Calculated properties

crystal, space group, case, theory, remark, result
GeN₄SiZn₂, Pc, "+1% biaxial strain in the (100) plane, other dimensions held", GGA-PBE, -, harmonic mean of the directional hole effective masses 0.692 m_e; E_strain 2.550 meV atom⁻¹; mean in-plane stress σ∥ (positive = tensile) 4.218 GPa
Li2TaNbO6, R3, +1.2% uniaxial strain along [0001], GGA-PBEsol, -, "harmonic mean of the directional hole effective masses 1.943 m_e; E_strain 0.880 meV atom⁻¹; uniaxial stress (+ tensile, − compressive) 2.538 GPa"
CdZn5S5Se, P3m1, -, SCAN, -, harmonic mean of the directional hole effective masses 0.457 m_e
monoclinic HfO₂, -, -1.5% biaxial strain in the (100) plane, optB86b-vdW, doubtful, harmonic mean of the directional hole effective masses 2.362 m_e
Ge₆Si₅Sn, C2, +1% biaxial strain in the (010) plane, GGA-PBEsol, doubtful: the gap is so narrow that the bands may be inverted, harmonic mean of the directional hole effective masses 0.109 m_e
Mg2SnSiN4, I-4, +2% biaxial strain in the (001) plane, TPSS, -, harmonic mean of the directional hole effective masses 0.999 m_e
C₅Si₄Sn, R3m, -, GGA-PBE, -, harmonic mean of the directional hole effective masses 0.593 m_e
potassium yttrium oxide (KYO₂), R3̄m, on the lattice of KBiO2, GGA-PBEsol, doubtful, harmonic mean of the directional hole effective masses 1.043 m_e
Mo₄S₄SeTe₃, Pm, "+1% biaxial strain in the (001) plane, other dimensions held", r2SCAN+D3(BJ), -, harmonic mean of the directional hole effective masses 1.082 m_e; E_strain 2.705 meV atom⁻¹; mean in-plane stress σ∥ (positive = tensile) 2.123 GPa
SSi3O8, C2, -, GGA-PBE, doubtful, harmonic mean of the directional hole effective masses 5.065 m_e
ilmenite KO₃Sb, -, -, GGA-PBEsol, doubtful, harmonic mean of the directional hole effective masses 3.751 m_e
tungsten molybdenum telluride (WMo₃Te₈), Pmm2, -, LDA, doubtful, harmonic mean of the directional hole effective masses 1.518 m_e